rhombohedral LaSb2FeO6 (space group R3), Sn at the Sb position (site 1 of 2), 1 in 6 | GGA-PBEsol | net spin magnetic moment per cell 14 μ_B | largest on-site spin moment 3.883 μ_B
Au (space group Fm-3m), (001) surface, 10.4 Å film | r²SCAN | E_vac − E_F 5.1 eV; vs measured: work function 5.47 eV (fcc, single crystal, (001) face)
Zr2InN (space group P63/mmc), Mo substituting for Zr, 1 in 16 | r²SCAN | mean density of states in a window of roughly ±0.4 eV centred on E_F 0.412 states/eV per atom
trigonal Mo2SSe3 (space group P3m1), neutral S-on-Mo antisite (next to 3 S and 3 Se), under -1% of biaxial strain in the (0001) plane, 24-atom cell | PBE+D3(BJ) | mean outward relaxation of the nearest neighbours around the defect 0.083 Å | greatest distance moved by any host atom 0.126 Å
orthorhombic Na2S (sodium monosulfide) (space group Pnma), (010)-oriented surface, 6.5 Å film | GGA-PBE | surface energy 0.4 J m⁻²
scheelite-type CaZnF4, (001)-oriented surface, 5.5 Å film | r²SCAN | IP 8.5 eV
brezinaite (Cr3S4) (space group C2/m) | GGA-PBEsol | net magnetic moment μ 1.3 μ_B/atom
δ′-NbN (space group P63/mmc), neutral N vacancy, 36-atom cell | GGA-PBE | mean density of states in a window of roughly ±0.4 eV centred on E_F 0.294 states/eV per atom
ThCr2Si2-type BaPd2As2 | GGA-PBE | cell volume per atom 22 Å^3/atom
CeLaTe6 (space group Amm2), sheet, 1 layer | LDA (remark: doubtful) | E_vac − E_F 5.1 eV
rutile titanium(IV) oxide (space group P42/mnm), neutral H interstitial, 24-atom cell, O-rich | MACE-MPA-0+D3(BJ) (machine-learned potential) | formation energy E_f -0.3 eV
trigonal TiAlN2 (space group P3m1), (11-20)-oriented surface, 9.5 Å film | GGA-PBEsol | ⟨d_NN⟩ 1.878 Å | slab thickness d between the centres of the outermost atoms 7.980 Å | shortest interatomic distance 1.808 Å